Simulation summary

Task: estimate the rev-vdW-DF2 result for the reaction CHCHCHCCHCHC* → CCHCHCCHCHC* + H* on Rh(211) (remark: this method missed its lab check).
Answer: energy barrier for the surface reaction from the adsorbed initial state 0.12 eV

Task: estimate the r2SCAN result for an O atom (neighbours Ga at 1.87 Å (which has 4 O), Zn at 2.12 Å (5 O), In at 2.19 Å (5 O), In at 2.33 Å (5 O); 2.49 Å from the defect) at interstitial H (charge -1; as H on metal; nearest metals In at 1.9 Å, In at 2.0 Å, Ga at 2.7 Å, Ga at 2.8 Å and Zn at 3.0 Å) in a-InGaZnO₄ (cooling rate 3 K/ps) (remark: not checked against measurements; a learned potential made the glass; usually not the lowest form at this charge; without the cell's charged background, about 0.2 eV higher per unit of positive charge; with the core hole its sign may differ).
Answer: initial-state O 1s core-level binding energy shift relative to the O average in the defect-free film -0.05 eV and initial-state O 1s core-level shift (CLS) from the same atom's binding energy in the pristine structure -0.35 eV

Q: What does r2SCAN+rVV10 + harmonic transition-state theory on rescaled r2SCAN geometries and vibrations give for interstitial oxygen diffusion in TiAl intermetallic in P4/mmm, no. 123 (approximately isotropic, value for the fastest direction, H₂O and H₂ at 1 bar each, hypothetical dilute solid solution with no compound phases) (remark: not checked against measurements; run without spin, though r2SCAN would give the crystal moments; a lower path may have been missed; reaching this path from the most stable site may cost more; beyond the dilute limit, so only a formal value)?
A: The log₁₀ of the permeability Φ (atoms m⁻¹ s⁻¹) at 100 °C is 22.6, the log₁₀ of the permeability Φ (atoms m⁻¹ s⁻¹) at 400 °C is 21.7 and the log₁₀ of the permeability Φ (atoms m⁻¹ s⁻¹) at 800 °C is 21.5.

Task: estimate the PBE0-D3(BJ) result for the gas-phase reaction SbCl2(NMe2) → SbCl2 + NMe2 (remark: not checked against measurements).
Answer: bond dissociation enthalpy at 298 K 224.5 kJ/mol and entropy of reaction at 298 K and 1 bar 179 J/(mol K)

Q: What does transition-state theory on optB88-vdW//r2SCAN+rVV10 give for bis(2,4-dimethylpentadienyl)ruthenium adsorbed on amorphous Ta2O5 with 4.7 OH per nm² (1.27 nm² cell, gas at 10 Pa) (remark: not checked against measurements; one patch of a glass that a learned potential made; the slab has a lower form)?
A: The log10 of the equilibrium site occupancy (fraction of sites) by the intact molecule at 250 °C, neglecting reactions is -1.0.

Q: What does ωB97M-V/SMD//B3LYP-D4 give for the aqueous SiH₃-GeH₃ + OH⁻ reaction (Si–Ge cleavage, SiGe cluster model) (explicit solvation by 3 further H2O, 1 mol dm⁻³ etchant, by an associative mechanism) (remark: this method missed its lab check; no saddle was found, so a constrained structure stands in for it; in ωB97M-V/SMD it lies below a neighboring minimum, so is no barrier from that side)?
A: The relative free energy of TS2 at 25 °C (Si-Ge cleavage, separated reactants taken as zero) is 18.4 kJ/mol.

Task: estimate the rev-vdW-DF2//PBE0-D3(BJ) result for the gas-phase reaction Al(CH3)2F → Al(CH2)F + CH4 (remark: not checked against measurements).
Answer: reaction enthalpy at 298 K 273.7 kJ/mol

Q: What does r2SCAN+rVV10 give for a substrate-free alpha-Ga₂O₃ film (R3̄c corundum) with (112̄0) orientation and 6 layers of cations (orientation given for a 5.0 × 5.0 × 13.4 Å bulk cell, each surface carrying 2 adsorbed H₂O per 39 Å²) (remark: not checked against measurements; sensitive to the arrangement of H; the k-mesh can miss a band edge)?
A: The χ (bulk CBM, two-surface average) is 3.10 eV.

Task: estimate the PBE0-D3(BJ)/SMD//B3LYP-D4 with no outer waters result for the aqueous conversion of [Al(C2H4NO2)2(H2O)2]⁺ (octahedral, singlet, ligand bound by 2 amine N and 2 carboxyl O) to [Al(C2H4NO2)(C2H5NO2)(OH)(H2O)2]⁺ (octahedral, singlet, ligand bound by 1 amine N and 2 carboxyl O, protonated at amine N) (balanced by liquid water; ligand, in any protonation state: glycinate) (remark: not checked against measurements).
Answer: change in standard Gibbs free energy at 25 °C 17.6 kJ/mol

Q: What does r2SCAN on r2SCAN+rVV10 geometries give for reacted SiCl4 (split into Cl2Si (on O) and 2 × Cl (on Al)) on bare non-crystalline Al₂O₃ (adsorbed at an areal density of 0.90/nm²) (remark: one small patch, and a learned potential made the glass; other products may be lower)?
A: The vacuum-level shift upon adsorption (vs. the adsorbate-free surface) is -0.06 eV.

Task: estimate the r2SCAN+rVV10//rev-vdW-DF2 result for an adlayer of SiH on Si-terminated NiSi2(111) (1.15 nm² cell) (remark: not checked against measurements; the surface itself rearranges; at best metastable in rev-vdW-DF2).
Answer: E_form per adsorbate (mean, 12.2 nm⁻², reference states SiH₄(g), H₂(g)) 0.05 eV

Task: estimate the rev-vdW-DF2 result for the loss of one Br atom from adsorbed MoO₂Br₂ to the Mo(110) surface, leaving MoO₂Br* and Br*, at an oxygen precoverage of 6.2 atoms per nm² (slab area 1.12 × 10⁻¹⁴ cm² per cell) (remark: the layer rearranges into a higher form than its reference, and a lower one may exist).
Answer: Mo-Br separation at the saddle point for the dissociating bond 3.58 Å, imaginary frequency of the transition state (magnitude, rigid slab) 24 cm⁻¹, Bader charge on the adsorbate in the transition state (net) -2.23 e and zero-point vibrational energy correction to the forward reaction barrier -0.01 eV

Task: estimate the RPBE//r2SCAN+rVV10 result for the etch reaction LaF3(s) + 3 H(Me2amd)(g) → La(Me2amd)3(g) + 3 HF(g) (Me2amd = N,N'-dimethylacetamidinate) of bulk solid phase of LaF₃ in P-3c1 (remark: only r2SCAN+rVV10 has a lab check's verdict).
Answer: overall reaction energy per atom removed 4.72 eV

Q: What does r2SCAN give for an O vacancy in amorphous In-Ga-Zn oxide (In:Ga:Zn = 2:1:3) (mean over sites) (remark: a learned potential made the glass; probably too shallow; leaves out levels buried in the valence band, so may be too shallow; some of its traps are shallow in r2SCAN, and may ionise in a larger cell)?
A: The occupied Kohn–Sham defect level relative to the CBM, q = 0 is -0.49 eV.

Task: estimate the PBE0-D3(BJ) result for gaseous LaCl3(NH2Me).
Answer: molecular dipole 3.09 D, highest occupied molecular orbital (HOMO) energy -8.43 eV, computed ΔE_HOMO-LUMO 7.15 eV, zero-point vibrational energy 182.8 kJ/mol, standard molar entropy S°_m(298 K) 447 J/(mol K) and harmonic wavenumber of the most intense infrared absorption 305 cm⁻¹

Task: estimate the a collision-limit estimate on r2SCAN-D4//PBE0-D3(BJ) result for the gas-phase reaction SeHF → SeH + F (remark: not checked against measurements).
Answer: upper-limit estimate of log10(k_∞ / s⁻¹) at T = 200 °C -19.5, upper-limit estimate of log10(k_∞ / s⁻¹) at T = 300 °C -13.3 and upper-limit estimate of log10(k_∞ / s⁻¹) at T = 400 °C -9.0

Task: estimate the rev-vdW-DF2 result for IrF₅ adsorbed on the Ir(111) surface.
Answer: change in zero-point energy upon adsorption 0 eV, q_Bader(ads) -1.15 e, adsorption-induced work function change at a coverage of one adsorbate per 1.03 nm² 1.16 eV and ω_max of the adsorbate (harmonic) 588 cm⁻¹

Q: What does HSE06 on r2SCAN geometries give for an O atom (bonded to 1 Ga and 2 Zn; 3.99 Å from the defect) at interstitial H (charge +1; as a hydroxyl; nearest metals Ga at 2.3 Å, Ga at 2.5 Å, Zn at 2.6 Å, In at 2.7 Å and Zn at 3.2 Å) in amorphous In-Ga-Zn-O (In:Ga:Zn = 2:2:1) (remark: such values missed their lab check; a learned potential made the glass)?
A: The ¹⁷O NMR quadrupolar coupling parameter C_Q is 5.36 MHz.

Q: What does r2SCAN+rVV10 give for an inhibitor layer of phenol (bound by phenol + OH* → C6H5O* + H2O) on amorphous SiO₂ with 4.1 OH per 100 Å² of surface (1.45 nm² of surface per supercell) (remark: this method missed its lab check on layers' densities and losses; one patch of a glass that a learned potential made; the slab has a lower form; this layer may not form)?
A: The number of molecules per unit area at saturation (until sites run out or further molecules gain over 0.7 eV less than the first) is 4.1 molecules per nm².

Task: estimate the LAK on r2SCAN geometries result for an O atom (bonded to 1 In, 1 Ga and 2 Zn; 3.80 Å from the defect) at an O vacancy holding one H (charge -1; as H on metal; the missing O was bonded to 1 Ga and 2 Zn; nearest metals Zn at 1.6 Å, Zn at 1.9 Å, Ga at 2.0 Å, Zn at 2.9 Å and Ga at 3.3 Å) in amorphous In-Ga-Zn oxide (In:Ga:Zn = 1:1:2) (remark: such values missed their lab check; a learned potential made the glass; it may ionize in a larger cell; metals trap two of the electrons, and in HSE06 such forms are almost never as stable as charge +1).
Answer: ¹⁷O NMR quadrupolar coupling parameter C_Q 3.56 MHz

Q: What does LDA give for NaCl-type MgO with 2 Be substituted for Mg per 16 formula units (model: one quasi-random cell, film orientation: (111), biaxial strain: +2%, space group: P1) (remark: not checked against measurements)?
A: The ΔE_strain relative to the unstrained structure is 15.2 meV per formula unit and the mean of the two in-plane principal stresses (tension taken as positive) is 6.6 GPa.

Q: What does PBE0-D3(BJ)//ωB97X-D3(BJ) give for the gas-phase DEA reaction RuH(CO)₃ + e⁻ → Ru(CO)₃⁻ + H (remark: not checked against measurements)?
A: The reaction threshold energy from thermochemistry at 0 K is 0.77 eV.

Q: What does scalar-relativistic ωB97M-V give for a two-atom system of uncharged Li and I in free space (most stable electronic state found, E = 0 for the dissociated atoms) (remark: not checked against measurements)?
A: The interatomic potential energy U(r) at r = 1.4 Å is 7.557 eV, the interatomic potential energy U(r) at r = 1.5 Å is 4.113 eV, the interatomic potential energy U(r) at r = 1.6 Å is 1.583 eV, the interatomic potential energy U(r) at r = 1.8 Å is -1.540 eV and the interatomic potential energy U(r) at r = 2 Å is -3.037 eV.

Task: estimate the rev-vdW-DF2//r2SCAN+rVV10 result for an inhibitor layer of HCOOH (bound by HCOOH → CHO2* + ½ H2) on bare (110) face of tungsten (1.48 nm² of surface per supercell) (remark: r2SCAN+rVV10 missed its lab check on layers' densities and losses).
Answer: mean reaction energy of the molecules added between 0 and 0.7 per nm² -2.01 eV, mean reaction energy of the molecules added between 0.7 and 1.3 per nm² -2.06 eV, mean reaction energy of the molecules added between 1.3 and 2 per nm² -2.02 eV, mean reaction energy of the molecules added between 2 and 2.7 per nm² -2.15 eV, mean reaction energy of the molecules added between 2.7 and 4 per nm² -2.14 eV and mean reaction energy of the molecules added between 4 and 4.7 per nm² -2.20 eV